DFT results

Calculations on ZrIrSi in Pnma, no. 62 with DFT-r2SCAN yield a density of 10.75 g/cm³, a cohesive energy of 7.03 eV/atom and a states at Fermi level of 0.56 per eV per atom.
With DFT-HSE06, we obtain for MgInGaTe4 in I-4, no. 82 a computed least direct gap of 1.46 eV.
Calculations on Cs3Na2H5 in I4/mmm, no. 139 with r2SCAN+rVV10 yield a volume of 23.8 Å³ per atom.
With DFT-r2SCAN, we obtain for CaSnAs in P4/nmm, no. 129 a density of 4.99 g/cm³, an energy above competing phases of 226 meV/atom, a cohesive energy of 3.37 eV/atom and a states at Fermi level of 0.42 per eV per atom.
With r2SCAN, with a core hole, we obtain for AcAuSb2 in P4/nmm (element: Au) a mean Au 4f7/2 binding energy with a core hole of 84.28 eV and a range of the Au 4f7/2 binding energies over the sites of 0.00 eV.
Calculations on Ti6C3O4 in C2/m, no. 12 with r2SCAN+rVV10 yield a density of 4.81 g/cm³, an energy above competing phases of 20 meV/atom, a cohesive energy of 7.12 eV/atom and a states at Fermi level of 0.34 per eV per atom.
With DFT-r2SCAN, we obtain for NaLuGeS4 in P21 a magnetic moment of 0.00 μB per atom.
With DFT-r2SCAN, we obtain for Ca2P in R-3m a volume of 35.1 Å³ per atom.
With DFT-r2SCAN, we obtain for MgPtRh2O6 in Cmmm a largest atomic moment of 0.36 μB, a magnetisation of 0.17 T, a size of the spin polarisation at Fermi level of 82 % and a lead of parallel spins over the best other order of 22.7 meV per magnetic atom.
Calculations on Tl2PdBr6 in R-3, no. 148 with r2SCAN+rVV10 yield a formation energy of -0.65 eV per atom.
Calculations on TiVZnB2 in Amm2, no. 38 with DFT-r2SCAN yield a volume of 10.5 Å³ per atom.
Calculations on Sr2Cu6P5 in I4/mmm with r2SCAN+rVV10 yield a density of 5.82 g/cm³, an energy above competing phases of 9 meV/atom, a cohesive energy of 4.11 eV/atom and a states at Fermi level of 0.19 per eV per atom.
Calculations on LiMg2Tl in Fm-3m, no. 225 with DFT-r2SCAN yield a formation energy of -0.15 eV per atom.
With r2SCAN+rVV10, we obtain for K2ZnTe2 in Ibam, no. 72 (remark: without LO-TO splitting) a highest zone-center phonon of 190 cm⁻¹.
Calculations on NaPb6Sn in P4/mmm, no. 123 with r2SCAN+rVV10 yield a magnetic moment of 0.00 μB per atom.
Calculations on Rb2Al2O(BO3)2 in P312, no. 149 with DFT-r2SCAN yield a computed band gap of 5.03 eV.
Calculations on Li8PtN2 in P6/mmm, no. 191 with r2SCAN+rVV10 yield a magnetic moment of 0.00 μB per atom.
Calculations on Sr4As2O in I4/mmm, no. 139 with r2SCAN, of the electrons alone, at long wavelengths yield a refractive index of 2.589 and a birefringence of 0.089.
Calculations on Na2ZnNi3O8 in C2/m, no. 12 with r2SCAN+U yield a formation energy of -1.15 eV per atom.
Calculations on CuAu-type NaBi with DFT-PBEsol yield a phonon-limited resistivity at 300 K of 23.6 μΩ cm.
Calculations on LiBiTe2 in P3m1, no. 156 with r2SCAN+rVV10 yield a volume of 32.0 Å³ per atom.
With r2SCAN+rVV10, we obtain for Mg2SnCl6 in P-31m a formation energy of -1.83 eV per atom.
Calculations on Sc2Ni4Pd2B in P4/mmm with DFT-r2SCAN yield a magnetic moment of 0.00 μB per atom.
Calculations on ZnSO4 in Pnma with DFT-r2SCAN yield a density of 3.91 g/cm³, an energy above competing phases of -50 meV/atom and a cohesive energy of 4.20 eV/atom. Measurements on it find a density of 3.8 g/cm³ (orthorhombic, 298 K) and a cohesive energy of 2389 kJ/mol (enthalpy of atomisation at 298.15 K).